Computed values

- rhombohedral CdInSbTe (R3m, rhombohedral): r²SCAN+rVV10 calculated band gap E_g 0.5 eV
- cubic ZnBe₃Se₄ (P-43m, cubic): G0W0 from r²SCAN calculated minimum direct gap minus fundamental gap from G0W0, excluding exciton binding 0.00 eV
- holmium nickelate perovskite (Pnma, orthorhombic): DFT (r2SCAN) mass per unit volume 8.71 g cm⁻³, E_hull (compound itself excluded from the hull) -60 meV/atom, Fermi-level density of states 0.12 per eV per atom
- triclinic ordered GeSe₀.₅S₀.₅ (P-1, triclinic): r²SCAN+rVV10 magnetization M 0.0 μB per atom
- cubic Fe₃Sn₇ (Im-3m, cubic): DFT (r2SCAN) magnetization M 0.0 μB per atom
- orthorhombic Ca₃SiBr₂ (Immm, orthorhombic): r²SCAN+rVV10 G 20 GPa, Young's modulus E 50 GPa
- tetragonal LiAlTe₂ (lithium aluminum telluride) (I-42d, tetragonal), (102)-oriented surface: r²SCAN+rVV10 E_surf 0.5 J/m^2
- triclinic LaI₄ (P-1, triclinic), (001)-oriented surface: r²SCAN+rVV10 depth of the valence band maximum below the vacuum level in semilocal DFT 6.52 eV, semilocal EA 4.84 eV
- triclinic BaAs₂P (P-1, triclinic): r²SCAN+rVV10 G 26 GPa, Young's modulus E 66 GPa
- cubic Li₂PtGa (F-43m, cubic), (331)-oriented surface: DFT (r2SCAN) E_surf 1.0 J/m^2
- orthorhombic TaNiAs (Pnma, orthorhombic): r²SCAN+rVV10 calculated band gap E_g 0.0 eV
- orthorhombic RbAg₂I₃ (Cmcm, orthorhombic): r²SCAN+rVV10 cell volume per atom 38 Å3/atom
- cubic HgCr₂O₄ (mercury chromite) (Fd-3m, cubic): r²SCAN+U mass per unit volume 7.44 g cm⁻³, E_hull (compound itself excluded from the hull) 9 meV/atom [experiment: density = 7540 kg/m³ (cubic F)]
- tetragonal Bi₂O₃ (bismuth(III) oxide) (P-42₁c, tetragonal): DFT (r2SCAN) magnetization M 0.0 μB per atom
- tetragonal Ba₃VO₅ (I4/mcm, tetragonal): PBEsol+DMFT at 600 K, paramagnetic maximum DMFT instantaneous local moment √⟨m_z²⟩ 1.56 μB, largest screened local moment along one axis from paramagnetic DMFT 0.97 μB, paramagnetic DFT+DMFT gap 0.27 eV
- hexagonal HfOsGe (P-62m, hexagonal), (10-11)-oriented surface: DFT (r2SCAN) E_surf 2.2 J/m^2
- rhombohedral KBiTe₂ (R-3m, rhombohedral): r²SCAN+rVV10 mass per unit volume 5.75 g cm⁻³, E_hull (compound itself excluded from the hull) -60 meV/atom, E_coh 2.85 eV atom⁻¹
- hexagonal Ti₅P₃ (P6₃/mcm, hexagonal), (10-10)-oriented surface: DFT (r2SCAN) E_surf 1.7 J/m^2
- stannite-type Cu₂ZnSiTe₄: r²SCAN+rVV10 mass per unit volume 5.80 g cm⁻³, E_hull (compound itself excluded from the hull) 11 meV/atom, E_coh 3.30 eV atom⁻¹ [experiment: density = 5.77 g/cm³ (stannite, 300 K, X-ray)]
- AlSiS (R-3m): the RPA on formation and cohesion (on r²SCAN's orbitals) E_f (RPA) -0.75 eV atom⁻¹, RPA cohesive energy 4.23 eV atom⁻¹
- MgZr2H6 (P-3m1): DFT (r2SCAN) cell volume per atom 9 Å3/atom
- tetragonal NaLi₃(NH₂)₄ (I-4, tetragonal): r²SCAN+rVV10 bulk modulus B 24 GPa
- tetragonal Fe₂MnAl (I4/mmm, tetragonal), (110)-oriented surface: DFT (r2SCAN) WF 4.3 eV
- MnFe4Si3 (Amm2): PBEsol+DMFT at 600 K with a fixed double counting, paramagnetic gap in the paramagnetic DMFT spectral function 0.0 eV, maximum DMFT instantaneous local moment √⟨m_z²⟩ 2.84 μB, largest screened local moment along one axis from paramagnetic DMFT 2.30 μB
- triclinic CuFe₂V₃O₁₂ (P-1, triclinic): r²SCAN+U cell volume per atom 13 Å3/atom
- Ca3AsN (Pm-3m): diffusion Monte Carlo on cohesion (with LDA's fixed nodes) cohesive energy E_coh from diffusion quantum Monte Carlo 3.81 eV atom⁻¹
- monoclinic Rb₂CoPd₂S₄ (C2/m, monoclinic): hybrid DFT (HSE06) highest magnetic moment on any atom 1.07 μB, J_s 0.00 T, energy of the lowest non-ferromagnetic order relative to the ferromagnetic state -1 meV per magnetic atom
- orthorhombic MnCoCuGe₂ (Pmma, orthorhombic): DFT (r2SCAN) mass per unit volume 7.94 g cm⁻³, E_hull (compound itself excluded from the hull) 60 meV/atom, E_coh 4.01 eV atom⁻¹, Fermi-level density of states 0.39 per eV per atom
- hexagonal GST (P-3m1, trigonal): r²SCAN+rVV10 G 21 GPa, Young's modulus E 52 GPa
- orthorhombic MgZn₂O₃ (Imm2, orthorhombic): r²SCAN+rVV10 bulk modulus B 144 GPa
- cubic TcNi₇ (Fm-3m, cubic): OFR2 mass per unit volume 9.68 g cm⁻³, Fermi-level density of states 1.38 per eV per atom
- monoclinic GaAl₂As₃ (Cc, monoclinic), (13-3)-oriented surface: DFT (r2SCAN) E_surf 0.8 J/m^2